{"compound": "hydrogen-terminated silicon (110) surface with one H atom on each topmost Si", "system": "Si2H6 adsorbed, at a gas pressure of 10 Pa, in a 1.25 nm² simulation cell", "method": "transition-state theory on r2SCAN+rVV10", "remark": "not checked against measurements", "base-10 logarithm of the equilibrium fractional coverage of the intact adsorbate at 250 °C, without reactions": -9.2}
{"compound": "clean Ru(0001) surface", "system": "tricarbonyl(2,3-dimethylbutadiene)ruthenium adsorbed on a full inhibitor layer of trimethoxy(propyl)silane (bound by Si(nPr)(OMe)3 → SiC6H15O3* + ½ H2; 1.9 per nm²), at a gas pressure of 10 Pa, in a 1.57 nm² simulation cell", "method": "transition-state theory on r2SCAN+rVV10", "remark": "not checked against measurements; with estimated vibrations", "base-10 logarithm of the equilibrium fractional coverage of the intact adsorbate at 250 °C, without reactions": -9.9}
{"compound": "clean W(110) surface", "system": "WCl5 adsorbed on a full inhibitor layer of (dimethylamino)trimethylsilane (bound by SiMe3(NMe2) → SiC5H14N* + ½ H2; 2.0 per nm²), at a gas pressure of 10 Pa, in a 1.48 nm² simulation cell", "method": "transition-state theory on rev-vdW-DF2//r2SCAN+rVV10", "remark": "not checked against measurements; the inhibitors move aside, over an unknown barrier; with estimated vibrations", "base-10 logarithm of the equilibrium fractional coverage of the intact adsorbate at 400 °C, without reactions": 0.0}
{"compound": "clean Mo(110) surface", "system": "bis(ethylcyclopentadienyl)ruthenium adsorbed on a full inhibitor layer of 3-hexyne (bound by hexyne → C6H9* + ½ H2; 3.3 per nm²), at a gas pressure of 10 Pa, in a 1.54 nm² simulation cell", "method": "transition-state theory on r2SCAN+rVV10", "remark": "not checked against measurements; with estimated vibrations", "base-10 logarithm of the equilibrium fractional coverage of the intact adsorbate at 250 °C, without reactions": -7.4}
{"compound": "OH-terminated amorphous SiO2 (4.1 OH nm⁻²)", "system": "tris(acetylacetonato)ruthenium adsorbed on a full inhibitor layer of acetic acid (bound by AcOH + OH* → C2H3O2* + H2O; 3.4 per nm²), at a gas pressure of 10 Pa, in a 1.45 nm² simulation cell", "method": "transition-state theory on r2SCAN+rVV10", "remark": "not checked against measurements; crowded by its periodic images; one patch of a glass that a learned potential made; the slab has a lower form; with estimated vibrations", "base-10 logarithm of the equilibrium fractional coverage of the intact adsorbate at 250 °C, without reactions": -4.0}
{"compound": "clean TiN(100) surface", "system": "HfCl4 adsorbed on a full inhibitor layer of pyridine (bound by pyridine → C5H4N* + ½ H2; 4.5 per nm²), at a gas pressure of 10 Pa, in a 1.78 nm² simulation cell", "method": "transition-state theory on r2SCAN+rVV10", "remark": "not checked against measurements; with estimated vibrations", "base-10 logarithm of the equilibrium fractional coverage of the intact adsorbate at 250 °C, without reactions": -9.6}
{"compound": "amorphous Si3N4 with 4.3 NH2 and 4.3 NH per nm²", "system": "MoCl5 adsorbed on a full inhibitor layer of benzoic acid (bound by PhCOOH + NH2* → C7H5O2* + NH3; 4.3 per nm²), less one molecule per cell,, 1.16 nm² cell, gas at 10 Pa", "method": "transition-state theory on r2SCAN+rVV10", "remark": "not checked against measurements; one patch of a glass that a learned potential made; the slab has a lower form; with estimated vibrations", "base-10 logarithm of the equilibrium fractional coverage of the intact adsorbate at 400 °C, without reactions": -8.4}
{"compound": "OH-terminated amorphous Ta2O5 (4.7 OH nm⁻²)", "system": "MoO2Cl2 adsorbed on a full inhibitor layer of butanethiol (bound by BuSH + OH* → C4H9S* + H2O; 3.1 per nm²), less one molecule per cell,, at a gas pressure of 10 Pa, in a 1.27 nm² simulation cell", "method": "transition-state theory on r2SCAN+rVV10", "remark": "not checked against measurements; one patch of a glass that a learned potential made; the slab has a lower form; with estimated vibrations", "base-10 logarithm of the equilibrium fractional coverage of the intact adsorbate at 400 °C, without reactions": -6.0}
{"compound": "OH-terminated amorphous Al2O3 (7.2 OH nm⁻²)", "system": "MoO2Cl2 adsorbed on a full inhibitor layer of hexafluoroacetylacetone (enol) (bound by Hhfac + OH* → C5HO2F6* + H2O; 2.7 per nm²), at a gas pressure of 10 Pa, in a 1.11 nm² simulation cell", "method": "transition-state theory on rev-vdW-DF2//r2SCAN+rVV10", "remark": "not checked against measurements; one patch of a glass that a learned potential made; the slab has a lower form; with estimated vibrations", "base-10 logarithm of the equilibrium fractional coverage of the intact adsorbate at 400 °C, without reactions": -10.6}
{"compound": "amorphous WO3 with 4.1 × 10¹⁴ OH/cm² (model of W native oxide)", "system": "butylphosphonic acid adsorbed, at a gas pressure of 10 Pa, in a 1.46 nm² simulation cell", "method": "transition-state theory on HSE06-D3(BJ)//r2SCAN+rVV10", "remark": "not checked against measurements; one patch of a glass that a learned potential made", "base-10 logarithm of the equilibrium fractional coverage of the intact adsorbate at 250 °C, without reactions": -0.3}
{"compound": "clean Cu(111) surface", "system": "H2 adsorbed on a full inhibitor layer of methanethiol (bound by MeSH → CH3S* + ½ H2; 6.1 per nm²), at a gas pressure of 10 Pa, in a 1.48 nm² simulation cell", "method": "transition-state theory on optB88-vdW//r2SCAN+rVV10", "remark": "r2SCAN+rVV10 missed its lab check on layers' densities and losses", "base-10 logarithm of the equilibrium fractional coverage of the intact adsorbate at 250 °C, without reactions": -7.7}
{"compound": "amorphous TiO2 with 4.1 OH per nm²", "system": "Mo(CO)6 adsorbed, 1.46 nm² cell, gas at 10 Pa", "method": "transition-state theory on ωB97M-V//r2SCAN+rVV10", "remark": "not checked against measurements; one patch of a glass that a learned potential made", "base-10 logarithm of the equilibrium fractional coverage of the intact adsorbate at 250 °C, without reactions": -6.6}